MoSi$_{2}$(10$\bar{1}$1) surface reaction MoCl$_{3}$* → MoCl$_{2}$* + Cl* (hexagonal crystal structure, Si-terminated slab)
functional: harmonic transition-state theory on r2SCAN+rVV10//rev-vdW-DF2
remark: the same calculation in rev-vdW-DF2 missed its lab check on barriers; the surface itself rearranges; no saddle, as the path falls straight to the products
log10(k$_{f}$/s⁻¹) at 200 °C: 9.9
log10(k$_{f}$/s⁻¹) at 300 °C: 10.4
log10(k$_{f}$/s⁻¹) at 400 °C: 10.8

the reaction Ti(N(CH3)2)Cl2* → Ti(N(CH3)2)Cl* + Cl* on Al-terminated Al3Ti(110)
functional: harmonic transition-state theory on rev-vdW-DF2
remark: this method missed its lab check on barriers
log10(k$_{f}$/s⁻¹) at 200 °C: 7.9
log10(k$_{f}$/s⁻¹) at 300 °C: 8.7
log10(k$_{f}$/s⁻¹) at 400 °C: 9.3

splitting of SiHOC(CH$_{3}$)(CHC(CH$_{3}$)(O))* on Mo(111) into co-product adsorbates acetylacetonate (acac*) and SiH*, acac: acetylacetonate
functional: harmonic transition-state theory on RPBE//rev-vdW-DF2
remark: the barrier may be far too high, as the path may not begin at the reactant's lowest pose; no saddle, as the path falls straight to the products
log10(k$_{f}$/s⁻¹) at 200 °C: 9.7
log10(k$_{f}$/s⁻¹) at 300 °C: 10.3
log10(k$_{f}$/s⁻¹) at 400 °C: 10.7
log10 k$_{b}$ (s⁻¹ per site, unit coverages) at 300 °C: 4.9

elementary step CH$_{3}$NH* → CH$_{2}$NH* + H* on the Ru/Si-terminated (110) surface of RuSi in the CsCl structure type
functional: harmonic transition-state theory on RPBE//rev-vdW-DF2
log10(k$_{f}$/s⁻¹) at 200 °C: 1.5
log10(k$_{f}$/s⁻¹) at 300 °C: 3.4
log10(k$_{f}$/s⁻¹) at 400 °C: 4.8
log10 k$_{b}$ (s⁻¹ per site, unit coverages) at 300 °C: 8.1

reaction Mo(N(CH3)2)2(NH3)* → Mo(N(CH3)2)2* + NH3* on Mo/N-terminated β-Mo2N(001)
functional: harmonic transition-state theory on optB88-vdW//rev-vdW-DF2
remark: the same calculation in rev-vdW-DF2 missed its lab check on barriers
log10(k$_{f}$/s⁻¹) at 200 °C: 4.1
log10(k$_{f}$/s⁻¹) at 300 °C: 6.2
log10(k$_{f}$/s⁻¹) at 400 °C: 7.6

the reaction CCHCHCC(CHC)CHO* → CCHCCHO* + CCHCHC* on Ru(10-15)
functional: harmonic transition-state theory on RPBE//rev-vdW-DF2
log10(k$_{f}$/s⁻¹) at 200 °C: 7.9
log10(k$_{f}$/s⁻¹) at 300 °C: 8.8
log10(k$_{f}$/s⁻¹) at 400 °C: 9.5
log10 k$_{b}$ (s⁻¹ per site, unit coverages) at 300 °C: 1.4

loss of one H atom from adsorbed CHNH to the Hf/N-terminated HfN(100) surface, leaving HCN* and H*
functional: harmonic transition-state theory on optB88-vdW//rev-vdW-DF2
remark: the same calculation in rev-vdW-DF2 missed its lab check on barriers; the program warned about an electronic state
log10(k$_{f}$/s⁻¹) at 200 °C: 0.0
log10(k$_{f}$/s⁻¹) at 300 °C: 2.3
log10(k$_{f}$/s⁻¹) at 400 °C: 3.9
log10 k$_{b}$ (s⁻¹ per site, unit coverages) at 300 °C: 0.3

elementary step Al(CH3)Cl2* → AlCl2* + CH3* on CoAl(110) with mixed Al/Co termination
functional: harmonic transition-state theory on RPBE//rev-vdW-DF2
log10(k$_{f}$/s⁻¹) at 200 °C: 5.6
log10(k$_{f}$/s⁻¹) at 300 °C: 6.7
log10(k$_{f}$/s⁻¹) at 400 °C: 7.4
log10 k$_{b}$ (s⁻¹ per site, unit coverages) at 300 °C: 4.9
log10 of the reaction probability per gas-surface collision at 300 °C: -4.0

reaction Ni(Me-amd)* → Ni* + Me-amd* on Ni/Si-terminated NiSi(111), Me-amd: N,N'-dimethylacetamidinate
functional: harmonic transition-state theory on rev-vdW-DF2
remark: this method missed its lab check on barriers
log10(k$_{f}$/s⁻¹) at 200 °C: 5.7
log10(k$_{f}$/s⁻¹) at 300 °C: 6.8
log10(k$_{f}$/s⁻¹) at 400 °C: 7.6
log10 k$_{b}$ (s⁻¹ per site, unit coverages) at 300 °C: 7.0

the reaction Al(CH3)* → Al* + CH3* on Al-terminated θ-CuAl2(001)
functional: harmonic transition-state theory on RPBE//rev-vdW-DF2
log10(k$_{f}$/s⁻¹) at 200 °C: 7.1
log10(k$_{f}$/s⁻¹) at 300 °C: 7.9
log10(k$_{f}$/s⁻¹) at 400 °C: 8.5
log10 k$_{b}$ (s⁻¹ per site, unit coverages) at 300 °C: 7.0

reaction Ru(cyclo[C(CHCH3)CHCHCHCH])(EtCp)* → Ru(EtCp)* + cyclo[C(CHCH3)CHCHCHCH]* on Al-terminated RuAl(100)
functional: harmonic transition-state theory on rev-vdW-DF2
remark: this method missed its lab check on barriers; a bond is so stretched that an adsorbate may be little more than its pieces
log10(k$_{f}$/s⁻¹) at 200 °C: 11.4
log10(k$_{f}$/s⁻¹) at 300 °C: 11.6
log10(k$_{f}$/s⁻¹) at 400 °C: 11.7

bond scission of adsorbed W(CH$_{3}$)$_{6}$ that gives W(CH$_{2}$)(CH$_{3}$)$_{5}$* and H* on tungsten (110)
functional: harmonic transition-state theory on optB88-vdW//rev-vdW-DF2
remark: the same calculation in rev-vdW-DF2 missed its lab check on barriers; a reactant or product has no intact minimum
log10(k$_{f}$/s⁻¹) at 200 °C: 8.7
log10(k$_{f}$/s⁻¹) at 300 °C: 9.3
log10(k$_{f}$/s⁻¹) at 400 °C: 9.8
log10 of the reaction probability per gas-surface collision at 300 °C: -0.1

the reaction CCHCHCCCH2CC* + O* → CCHCHCCCHCC* + OH* on Ir(211)
functional: harmonic transition-state theory on rev-vdW-DF2
remark: this method missed its lab check on barriers
lg(k$_{f}$/s⁻¹) at 200 °C, site-normalised, unit coverages: -4.9
lg(k$_{f}$/s⁻¹) at 300 °C, site-normalised, unit coverages: -1.9
lg(k$_{f}$/s⁻¹) at 400 °C, site-normalised, unit coverages: 0.2
log10 k$_{b}$ (s⁻¹ per site, unit coverages) at 300 °C: 0.5

SiCl$_{2}$F(ads) → SiCl$_{2}$(ads) + F(ads) on Si-terminated PtSi(011) (axes b < a < c)
functional: harmonic transition-state theory on rev-vdW-DF2
remark: this method missed its lab check on barriers
log10(k$_{f}$/s⁻¹) at 200 °C: 6.1
log10(k$_{f}$/s⁻¹) at 300 °C: 7.3
log10(k$_{f}$/s⁻¹) at 400 °C: 8.1
log10 k$_{b}$ (s⁻¹ per site, unit coverages) at 300 °C: 5.0

CHNH$_{2}$(ads) → NH$_{2}$(ads) + CH(ads) on mixed-terminated (N/Ti) TiN(100)
functional: harmonic transition-state theory on RPBE//rev-vdW-DF2
log10(k$_{f}$/s⁻¹) at 200 °C: 4.7
log10(k$_{f}$/s⁻¹) at 300 °C: 6.3
log10(k$_{f}$/s⁻¹) at 400 °C: 7.5
log10 k$_{b}$ (s⁻¹ per site, unit coverages) at 300 °C: 5.0

reaction H2O* + O* → 2 OH* on N-terminated ε-TaN(10-11)
functional: harmonic transition-state theory on rev-vdW-DF2
remark: this method missed its lab check on barriers
lg(k$_{f}$/s⁻¹) at 200 °C, site-normalised, unit coverages: 9.3
lg(k$_{f}$/s⁻¹) at 300 °C, site-normalised, unit coverages: 9.9
lg(k$_{f}$/s⁻¹) at 400 °C, site-normalised, unit coverages: 10.2
log10 k$_{b}$ (s⁻¹ per site, unit coverages) at 300 °C: 4.2

surface reaction NH$_{3}$* + O* → NH$_{2}$* + OH* on the Si-terminated NbSi$_{2}$(10$\bar{1}$2) surface
functional: harmonic transition-state theory on r2SCAN+rVV10//rev-vdW-DF2
remark: the same calculation in rev-vdW-DF2 missed its lab check on barriers; the surface itself rearranges; the barrier may be too low, as DFT didn't follow the whole path
lg(k$_{f}$/s⁻¹) at 200 °C, site-normalised, unit coverages: 7.5
lg(k$_{f}$/s⁻¹) at 300 °C, site-normalised, unit coverages: 8.3
lg(k$_{f}$/s⁻¹) at 400 °C, site-normalised, unit coverages: 8.9

bond scission of adsorbed CH$_{3}$CHCH$_{2}$ that gives CH$_{2}$CHCH$_{2}$* and H* on nickel (111)
functional: harmonic transition-state theory on rev-vdW-DF2
remark: this method missed its lab check on barriers
log10(k$_{f}$/s⁻¹) at 200 °C: 9.1
log10(k$_{f}$/s⁻¹) at 300 °C: 9.8
log10(k$_{f}$/s⁻¹) at 400 °C: 10.3
log10 k$_{b}$ (s⁻¹ per site, unit coverages) at 300 °C: 6.8
log10 of the reaction probability per gas-surface collision at 300 °C: 0.0

bond scission of adsorbed HCO that gives CO* and H* on rhodium (111)
functional: harmonic transition-state theory on r2SCAN+rVV10//rev-vdW-DF2
remark: the same calculation in rev-vdW-DF2 missed its lab check on barriers; the slab's lower magnetic state isn't used
log10(k$_{f}$/s⁻¹) at 200 °C: 10.7
log10(k$_{f}$/s⁻¹) at 300 °C: 11.2
log10(k$_{f}$/s⁻¹) at 400 °C: 11.5
log10 k$_{b}$ (s⁻¹ per site, unit coverages) at 300 °C: -0.2

reaction B2* → 2 B* on Si-terminated C54-TiSi2(111)
functional: harmonic transition-state theory on rev-vdW-DF2
remark: this method missed its lab check on barriers; the saddle has no imaginary mode on a rigid slab; the surface itself rearranges; the barrier may be too low, as DFT didn't follow the whole path
log10(k$_{f}$/s⁻¹) at 200 °C: -3.4
log10(k$_{f}$/s⁻¹) at 300 °C: -0.5
log10(k$_{f}$/s⁻¹) at 400 °C: 1.5

the reaction Al(N(CH3)2)3* → Al(N(CH3)2)2* + N(CH3)2* on Al-terminated Al3Ta(110)
functional: harmonic transition-state theory on optB88-vdW//rev-vdW-DF2
remark: the same calculation in rev-vdW-DF2 missed its lab check on barriers
log10(k$_{f}$/s⁻¹) at 200 °C: 4.4
log10(k$_{f}$/s⁻¹) at 300 °C: 5.8
log10(k$_{f}$/s⁻¹) at 400 °C: 6.9
log10 k$_{b}$ (s⁻¹ per site, unit coverages) at 300 °C: 5.2
log10 of the reaction probability per gas-surface collision at 300 °C: 0.0

HfSi(210) surface reaction CH$_{3}$CH$_{2}$CH$_{2}$CH* → CH$_{3}$CH$_{2}$CH$_{2}$C* + H* (Si-terminated slab, cell edges b < c < a)
functional: harmonic transition-state theory on RPBE//rev-vdW-DF2
log10(k$_{f}$/s⁻¹) at 200 °C: 2.5
log10(k$_{f}$/s⁻¹) at 300 °C: 4.4
log10(k$_{f}$/s⁻¹) at 400 °C: 5.8
log10 k$_{b}$ (s⁻¹ per site, unit coverages) at 300 °C: 7.3

reaction CH$_{3}$NC(CH$_{3}$)NCH* + O* → CH$_{3}$NC(CH$_{3}$)NC* + OH* on the Cu(111) surface
functional: harmonic transition-state theory on RPBE//rev-vdW-DF2
lg(k$_{f}$/s⁻¹) at 200 °C, site-normalised, unit coverages: 7.8
lg(k$_{f}$/s⁻¹) at 300 °C, site-normalised, unit coverages: 8.7
lg(k$_{f}$/s⁻¹) at 400 °C, site-normalised, unit coverages: 9.4
log10 k$_{b}$ (s⁻¹ per site, unit coverages) at 300 °C: 2.7

transfer of the acetylacetonate ligand from adsorbed Al(acac)I to the Al/Ni-terminated NiAl(110) surface to give adsorbed AlI, acac: acetylacetonate
functional: harmonic transition-state theory on rev-vdW-DF2
remark: this method missed its lab check on barriers
log10(k$_{f}$/s⁻¹) at 200 °C: 1.0
log10(k$_{f}$/s⁻¹) at 300 °C: 3.0
log10(k$_{f}$/s⁻¹) at 400 °C: 4.3
log10 k$_{b}$ (s⁻¹ per site, unit coverages) at 300 °C: 11.9

CH$_{3}$NCCH$_{2}$(ads) → CH$_{3}$N(ads) + CH$_{2}$C(ads) on mixed-terminated (Al/Sc) Al$_{3}$Sc(111)
functional: harmonic transition-state theory on r2SCAN+rVV10//rev-vdW-DF2
remark: the same calculation in rev-vdW-DF2 missed its lab check on barriers
log10(k$_{f}$/s⁻¹) at 200 °C: 2.7
log10(k$_{f}$/s⁻¹) at 300 °C: 4.6
log10(k$_{f}$/s⁻¹) at 400 °C: 5.9
log10 k$_{b}$ (s⁻¹ per site, unit coverages) at 300 °C: -1.3
log10 of the reaction probability per gas-surface collision at 300 °C: 0.0

dissociation of CCC* into C2* and C* on Ni-terminated δ-Ni$_{2}$Si(100) (lattice parameters b < a < c)
functional: harmonic transition-state theory on r2SCAN+rVV10//rev-vdW-DF2
remark: the same calculation in rev-vdW-DF2 missed its lab check on barriers; the surface itself rearranges
log10(k$_{f}$/s⁻¹) at 200 °C: -1.9
log10(k$_{f}$/s⁻¹) at 300 °C: 0.7
log10(k$_{f}$/s⁻¹) at 400 °C: 2.6
log10 k$_{b}$ (s⁻¹ per site, unit coverages) at 300 °C: -0.7

surface reaction MoF$_{6}$* + H* → MoF$_{5}$* + HF* on the Si-terminated Mo$_{5}$Si$_{3}$(110) surface
functional: harmonic transition-state theory on rev-vdW-DF2
remark: this method missed its lab check on barriers; a much lower path may exist; DFT didn't follow the whole path
lg(k$_{f}$/s⁻¹) at 200 °C, site-normalised, unit coverages: -4.5
lg(k$_{f}$/s⁻¹) at 300 °C, site-normalised, unit coverages: -1.5
lg(k$_{f}$/s⁻¹) at 400 °C, site-normalised, unit coverages: 0.6
log10 k$_{b}$ (s⁻¹ per site, unit coverages) at 300 °C: -0.7

Co(CH$_{3}$NC(CH$_{2}$)NCH$_{3}$)* → Co* + CH$_{3}$NC(CH$_{2}$)NCH$_{3}$* on the Si-terminated CoSi$_{2}$(111) surface
functional: harmonic transition-state theory on r2SCAN+rVV10//rev-vdW-DF2
remark: the same calculation in rev-vdW-DF2 missed its lab check on barriers; no saddle was found on the path
log10(k$_{f}$/s⁻¹) at 200 °C: 12.5
log10(k$_{f}$/s⁻¹) at 300 °C: 12.7
log10(k$_{f}$/s⁻¹) at 400 °C: 12.8
log10 k$_{b}$ (s⁻¹ per site, unit coverages) at 300 °C: 8.0

the reaction Co(Me-amd)* → Co(CH3NC(CH3)NCH2)* + H* on Co(0001), Me-amd: N,N'-dimethylacetamidinate
functional: harmonic transition-state theory on RPBE//rev-vdW-DF2
log10(k$_{f}$/s⁻¹) at 200 °C: 7.4
log10(k$_{f}$/s⁻¹) at 300 °C: 8.5
log10(k$_{f}$/s⁻¹) at 400 °C: 9.2
log10 k$_{b}$ (s⁻¹ per site, unit coverages) at 300 °C: 2.7

HN(CH$_{3}$)$_{2}$ formation on Al/Ir-terminated IrAl(110) via Al(N(CH$_{3}$)$_{2}$) + H → Al + HN(CH$_{3}$)$_{2}$ (all species adsorbed)
functional: harmonic transition-state theory on rev-vdW-DF2
remark: this method missed its lab check on barriers; the saddle has no imaginary mode on a rigid slab; the saddle is only one stage's, and another may be higher; DFT didn't follow the whole path
lg(k$_{f}$/s⁻¹) at 200 °C, site-normalised, unit coverages: -3.0
lg(k$_{f}$/s⁻¹) at 300 °C, site-normalised, unit coverages: -0.5
lg(k$_{f}$/s⁻¹) at 400 °C, site-normalised, unit coverages: 1.3
log10 k$_{b}$ (s⁻¹ per site, unit coverages) at 300 °C: 9.2

surface reaction SiN(CH$_{3}$)$_{2}$* → N(CH$_{3}$)$_{2}$* + Si* on the Si-terminated Mo$_{3}$Si(110) surface
functional: harmonic transition-state theory on r2SCAN+rVV10//rev-vdW-DF2
remark: the same calculation in rev-vdW-DF2 missed its lab check on barriers
log10(k$_{f}$/s⁻¹) at 200 °C: 11.2
log10(k$_{f}$/s⁻¹) at 300 °C: 11.6
log10(k$_{f}$/s⁻¹) at 400 °C: 11.9
log10 k$_{b}$ (s⁻¹ per site, unit coverages) at 300 °C: 10.5

reaction Al(CH3CH(CH3)O)(C2H5)* → Al(CH3CH(CH3)O)* + C2H5* on Al-terminated γ-TiAl(110)
functional: harmonic transition-state theory on r2SCAN+rVV10//rev-vdW-DF2
remark: the same calculation in rev-vdW-DF2 missed its lab check on barriers; the slab's lower magnetic state isn't used
log10(k$_{f}$/s⁻¹) at 200 °C: 3.6
log10(k$_{f}$/s⁻¹) at 300 °C: 5.3
log10(k$_{f}$/s⁻¹) at 400 °C: 6.4
log10 k$_{b}$ (s⁻¹ per site, unit coverages) at 300 °C: 12.1